First-principles data

Task: estimate the r2SCAN molecular dynamics result for the recoil ejection of N from the surface of (110)-oriented molybdenum with 10.7 × 10¹⁴ nitrogen atoms/cm² added to its bare surface (10.2 eV primary knock-on atom N, 0.33 Å deeper than the outermost atom, 3 N–Mo bonds to the slab, directed along the normal toward vacuum, 0.84 nm² cell, 0 K, one simulation).
Answer: force on nitrogen directed back towards the surface at 4.63 fs 3.32 eV/Å, force on nitrogen directed back towards the surface at 9.69 fs 3.87 eV/Å, force on nitrogen directed back towards the surface at 14.42 fs 3.21 eV/Å, force on nitrogen directed back towards the surface at 20.76 fs 2.34 eV/Å, force on nitrogen directed back towards the surface at 27.67 fs 2.22 eV/Å and force on nitrogen directed back towards the surface at 36.48 fs 1.86 eV/Å